triclinic GaPO₃Se in P1 by r²SCAN → electron DOS effective mass 0.48 m_0, effective density of states at the conduction band edge at 300 K 8.3e+18 per cm³, ΔE to next CB 2.23 eV, effective mass of a hole (m*_h) 4.6 m_0, hole density-of-states effective mass 4.9 m_0, hole effective density of states (Nv) at 300 K 2.7e+20 per cm³
monoclinic Cs₂ZrI₄Br₂ in C2/m by r²SCAN+rVV10 → electron DOS effective mass 4.0 m_0, effective density of states at the conduction band edge at 300 K 2e+20 per cm³, ΔE to next CB 0.15 eV, effective mass of a hole (m*_h) 1.9 m_0, hole density-of-states effective mass 6.0 m_0, hole effective density of states (Nv) at 300 K 3.7e+20 per cm³
monoclinic Na₃Y(PO₄)₂ in C2/m by r²SCAN → electron DOS effective mass 0.51 m_0, effective density of states at the conduction band edge at 300 K 9.2e+18 per cm³, ΔE to next CB 0.68 eV, effective mass of a hole (m*_h) 4.3 m_0, hole density-of-states effective mass 8.7 m_0, hole effective density of states (Nv) at 300 K 6.5e+20 per cm³
monoclinic Ca₃(SO₄)₃·2H₂O in C2 by r²SCAN → electron DOS effective mass 0.56 m_0, effective density of states at the conduction band edge at 300 K 1.1e+19 per cm³, ΔE to next CB 0.96 eV, effective mass of a hole (m*_h) 13 m_0, hole density-of-states effective mass 12 m_0, hole effective density of states (Nv) at 300 K 1e+21 per cm³
tetragonal cadmium zirconium fluoride (Cd₂ZrF₈) in I4̄2m by r²SCAN → electron DOS effective mass 0.58 m_0, effective density of states at the conduction band edge at 300 K 1.1e+19 per cm³, ΔE to next CB 1.50 eV, effective mass of a hole (m*_h) 3.4 m_0, hole density-of-states effective mass 11 m_0, hole effective density of states (Nv) at 300 K 8.6e+20 per cm³
cubic PtSbAs in P2₁3 by r²SCAN → electron DOS effective mass 0.41 m_0, effective density of states at the conduction band edge at 300 K 6.6e+18 per cm³, ΔE to next CB 0.00 eV, effective mass of a hole (m*_h) 0.20 m_0, hole density-of-states effective mass 1.2 m_0, hole effective density of states (Nv) at 300 K 3.1e+19 per cm³
triclinic cesium indium plutonium iodide (CsIn₂PuI₆) in P1 by r²SCAN+rVV10 → electron DOS effective mass 13 m_0, effective density of states at the conduction band edge at 300 K 1.2e+21 per cm³, energy separation to the next conduction band of the same spin 0.07 eV, effective mass of a hole (m*_h) 0.78 m_0, hole density-of-states effective mass 0.86 m_0, hole effective density of states (Nv) at 300 K 2e+19 per cm³
monoclinic cesium promethium plutonium sulfide (Cs₂Pm₂PuS₆) in C2/m by r²SCAN+rVV10 → electron DOS effective mass 16 m_0, effective density of states at the conduction band edge at 300 K 1.6e+21 per cm³, energy separation to the next conduction band of the same spin 0.18 eV, effective mass of a hole (m*_h) 2.5 m_0, hole density-of-states effective mass 2.6 m_0, hole effective density of states (Nv) at 300 K 1e+20 per cm³
monoclinic Ba₂Co(PO₄)₂ in P2₁/c by r²SCAN+U → electron DOS effective mass 21 m_0, effective density of states at the conduction band edge at 300 K 2.5e+21 per cm³, energy separation to the next conduction band of the same spin 0.00 eV, hole density-of-states effective mass 15 m_0, hole effective density of states (Nv) at 300 K 1.5e+21 per cm³, E(VB) − E(VB−1) in the spin channel of the valence-band maximum 0.00 eV
tetragonal cesium gold carbide (CsAuC₂) in P4/mmm by r²SCAN → electron DOS effective mass 0.85 m_0, effective density of states at the conduction band edge at 300 K 2e+19 per cm³, ΔE to next CB 0.00 eV, effective mass of a hole (m*_h) 0.69 m_0, hole density-of-states effective mass 4.9 m_0, hole effective density of states (Nv) at 300 K 2.7e+20 per cm³
Cs3NbOS3 in R3m by r²SCAN+rVV10 → electron DOS effective mass 3.3 m_0, effective density of states at the conduction band edge at 300 K 1.5e+20 per cm³, ΔE to next CB 0.00 eV, effective mass of a hole (m*_h) 2.2 m_0, hole density-of-states effective mass 2.1 m_0, hole effective density of states (Nv) at 300 K 7.6e+19 per cm³
monoclinic CsUOSe₂ in P2₁/m by r²SCAN+rVV10 → electron DOS effective mass 13 m_0, effective density of states at the conduction band edge at 300 K 1.2e+21 per cm³, energy separation to the next conduction band of the same spin 0.04 eV, hole density-of-states effective mass 27 m_0, hole effective density of states (Nv) at 300 K 3.5e+21 per cm³, E(VB) − E(VB−1) in the spin channel of the valence-band maximum 0.03 eV